PbSnO3 [Cmcm]
functional: r2SCAN+D3(BJ)
a-axis length: 3.197 Å
unit-cell parameter b: 11.04 Å
c-axis length: 7.875 Å

In2GaAlP4 [P-4m2], Cd substituting for Al, 1 in 4
functional: r2SCAN
a-axis length: 4.012 Å
c-axis length: 11.53 Å
average nearest-neighbor distance at the 4-coordinate dopant site: 2.541 Å
relative change in volume per atom: 1.307 %

SbNbS4, 2D sheet
functional: PBE
a-axis length: 3.629 Å
unit-cell parameter b: 6.549 Å
mean nearest-neighbor separation: 2.506 Å
thickness t measured between outermost atomic centres: 2.888 Å
average distance between Nb and its 6 nearest neighbours: 2.493 Å

tetragonal Al3NiPtIr [P4mm]
functional: PBEsol
a-axis length: 2.936 Å
c-axis length: 9.157 Å

rhombohedral Zr5C2N3 [R-3m], Hf dopant on a Zr site (next to 6 N), 20% Hf
functional: PBEsol
a-axis length: 3.248 Å
c-axis length: 39.76 Å
average nearest-neighbor distance at the 6-coordinate dopant site: 2.250 Å
relative change in volume per atom: -0.788 %

N-phase sodium niobate, F dopant on an O site, 1 in 18
functional: PBE
a-axis length: 5.605 Å
c-axis length: 13.73 Å
average nearest-neighbor distance at the doped site: 2.265 Å
relative change in volume per atom: -0.261 %

Al2SeS [R3m]
functional: PBE+D3(BJ)
a-axis length: 3.638 Å
c-axis length: 23.95 Å
theoretical density: 2.994 g/cm^3
mean nearest-neighbor separation: 2.384 Å
average spacing between adjacent layers: 7.983 Å

1T-nickel ditelluride [P-3m1], Pb dopant on a Ni site, 1 in 9
functional: PBEsol
a-axis length: 3.928 Å
c-axis length: 5.214 Å
average nearest-neighbor distance at the 6-coordinate dopant site: 2.917 Å
relative change in volume per atom: 6.089 %